{"formula": "Bi2 Cu2 Hf1 O4 S1 Se1", "sg": "#63", "xc": "SevenNet-l3i5 (machine-learned potential)", "maximum phonon frequency at Γ (simulation cell) [cm⁻¹]": 597.1}
{"formula": "Cd2 Hg1 Mg2 S1 Se4", "sg": "#6", "xc": "PET-MAD-S 1.6 (machine-learned potential)", "maximum phonon frequency at Γ (simulation cell) [cm⁻¹]": 328.1, "mixing enthalpy with respect to R3m Mg2Cd3SSe4 and R3m Mg2Hg3SSe4 [meV/atom]": 1.283}
{"formula": "As1 Au8 Cs2 P3 Rb2", "sg": "#21", "xc": "PET-OMAD-S (machine-learned potential)", "maximum phonon frequency at Γ (simulation cell) [cm⁻¹]": 452.1, "mixing enthalpy with respect to I-4m2 RbCsAu4P2 and I-4m2 RbCsAu4As2 [meV/atom]": 2.889}
{"formula": "Al2 Au1 Cu1 Se4", "sg": "#82", "xc": "PET-OMAD-S (machine-learned potential)", "maximum phonon frequency at Γ (simulation cell) [cm⁻¹]": 354.1}
{"formula": "Ba2 Mn1 O4 S2 U1", "sg": "#139", "xc": "r²SCAN", "remark": "doubtful", "maximum phonon frequency at Γ (simulation cell) [cm⁻¹]": 634.2}
{"formula": "Na2 O4 W1", "sg": "#148", "xc": "GGA-PBEsol", "maximum phonon frequency at Γ (simulation cell) [cm⁻¹]": 934.0}
{"formula": "Be1 Mg6 S8 Zn1", "sg": "#38", "xc": "SG4", "maximum phonon frequency at Γ (simulation cell) [cm⁻¹]": 491.7, "mixing enthalpy with respect to I-42m BeMg3S4 and I-42m ZnMg3S4 [meV/atom]": 4.612}
{"formula": "Y3ScGe8", "sg": "C222", "xc": "MACE-MPA-0 (machine-learned potential)", "maximum phonon frequency at Γ (simulation cell) [cm⁻¹]": 225.5, "mixing enthalpy with respect to I41/amd YGe2 and I41/amd ScGe2 [meV/atom]": 12.48}
{"formula": "Ba6In4O10TeSe", "sg": "I4/mmm", "xc": "MACE-MPA-0 (machine-learned potential)", "maximum phonon frequency at Γ (simulation cell) [cm⁻¹]": 632.9, "mixing enthalpy with respect to P4/mmm Ba3In2O5Se and P4/mmm Ba3In2O5Te [meV/atom]": 2.354}
{"formula": "Cd4SeS3", "sg": "P-43m", "xc": "GGA-PBEsol", "maximum phonon frequency at Γ (simulation cell) [cm⁻¹]": 277.3, "mixing enthalpy with respect to F-43m CdS and F-43m CdSe [meV/atom]": 4.499}
{"formula": "Mo4 N8 Ti1 V2 Zr1", "sg": "#12", "xc": "PET-OMat-S (machine-learned potential)", "maximum phonon frequency at Γ (simulation cell) [cm⁻¹]": 602.9, "mixing enthalpy with respect to P2/m ZrVMo2N4 and P2/m TiVMo2N4 [meV/atom]": 3.484}
{"formula": "S5 Sn2 Te3 W2", "sg": "#1", "xc": "rVV10", "maximum phonon frequency at Γ (simulation cell) [cm⁻¹]": 343.1, "Poisson's ratio (Voigt–Reuss–Hill average)": 0.343, "polycrystalline longitudinal elastic wave velocity v_l [km s⁻¹]": 2.561, "speed of sound (shear waves, polycrystal) [km s⁻¹]": 1.252, "Debye temperature from elastic constants [K]": 141.5}
{"formula": "Al2 Se1 Te2", "sg": "#109", "xc": "GGA-PBEsol", "maximum phonon frequency at Γ (simulation cell) [cm⁻¹]": 418.0}
{"formula": "Cd1 Ga2 Mg1 Pt4", "sg": "#65", "xc": "PET-MAD-S 1.6 (machine-learned potential)", "maximum phonon frequency at Γ (simulation cell) [cm⁻¹]": 299.9}
{"formula": "CaMg3Mo4O16", "sg": "C2", "xc": "MACE-MPA-0 (machine-learned potential)", "maximum phonon frequency at Γ (simulation cell) [cm⁻¹]": 836.6, "mixing enthalpy with respect to P2/c MgMoO4 and P2/c CaMoO4 [meV/atom]": 16.89}
{"formula": "La4 O4 Pb1 Sn3", "sg": "#107", "xc": "GGA-PBEsol", "maximum phonon frequency at Γ (simulation cell) [cm⁻¹]": 508.2, "mixing enthalpy with respect to P4/nmm LaSnO and P4/nmm LaPbO [meV/atom]": 1.677}